crystal; system; theory; remark; result
amorphous WO3 with an OH density of 4.1 nm⁻², as a model of native W oxide; reaction Hf(NMe2)4 → Hf(NMe2)3* + NMe2* (Hf(NMe2)4 = tetrakis(dimethylamido)hafnium), 1.46 nm² cell; r²SCAN+rVV10; one patch of a glass that a learned potential made; "Bader charge of the reacting W atom at the transition state 3.00 e; Bader charge of the reacting O atom at the transition state -1.11 e; Bader charge of the reacting Hf atom at the transition state 2.43 e; Bader charge of the reacting N atom at the transition state -1.19 e"
pristine W(110); "reaction Hf(OiPr)4 → Hf(OiPr)3* + OiPr* (Hf(OiPr)4 = tetraisopropoxohafnium) at a full inhibitor layer of (dimethylamino)trimethylsilane (bound by SiMe3(NMe2) → SiC5H14N* + ½ H2; 2.0 per nm²), 1.48 nm² cell"; r²SCAN+rVV10; "not checked against measurements; the inhibitors move aside, over an unknown barrier"; "transition-state energy (relative to the separated reactants) 2.22 eV; activation barrier (from the adsorbed state) 3.06 eV; shift of the transition-state energy by the inhibitor (inhibited less uninhibited surface, each at its best site) 5.70 eV"
CF3⁻ formation through loss of neutral CH2F in DEA to gaseous CH2FCF3; parent molecule: 1,1,1,2-tetrafluoroethane; B2GP-PLYP-D3(BJ)//ωB97X-D3(BJ); not checked against measurements; thermochemical threshold energy at 0 K 2.38 eV
SiH4 on an initially clean (100) surface of TiN; coverage 0.86 per nm², intact; r²SCAN+rVV10; -; "deformation energy of the surface 0.40 eV; deformation energy of the adsorbate 2.90 eV; interaction energy of the deformed adsorbate and surface -4.14 eV; nonlocal dispersion term of the adsorption energy -0.27 eV; zero-point energy change on adsorption 0.05 eV; highest harmonic wavenumber of the adsorbate 2056 cm-1"
interstitial Cl in amorphous In2O3; at a site where it rests at charge -1 as a chloride ion, with Cl bonded to In at 2.58 Å, In at 2.60 Å, In at 2.96 Å, Fermi level at the conduction band minimum, against ½Cl2; DD-PBE0; "a learned potential made the glass; not checked against measurements; one site in one model"; formation energy (charge -1) -0.36 eV
fluorinated α-Al2O3(0001) with 15.3 F/nm²; reaction Al(Me2amd)* + 2 F* → Al vacancy + AlF2(Me2amd)(g) (Me2amd = N,N'-dimethylacetamidinate) at a top Al atom (originally bonded to 3 O and 3 F), 1.37 nm² cell; ωB97M-V//r²SCAN+rVV10; not checked against measurements; desorption energy of the etch product 2.18 eV
clean gold (111) surface; ordered monolayer of the carboxylic acid C9H18O2 (R-COOH → RCOO* + ½ H2, R = octyl), 5.49 molecules per nm², 2 per cell; optB88-vdW on rev-vdW-DF2 geometries; "not checked against measurements; noisy by about 0.05 eV; without the herringbone reconstruction"; work function of the uncoated surface 5.49 eV
bare Cu(111) surface; "O atom (in O3Ru; bonded to Ru) of the adsorbed product of the step RuO4 → RuO3* + O*, coverage 1.14 per nm²"; r²SCAN ΔSCF on r²SCAN+rVV10 geometries; "its lab check passed, but had no case like this; the product may have lower forms"; core-level O 1s binding energy (from the Fermi level, calibrated to one measured line) 529.41 eV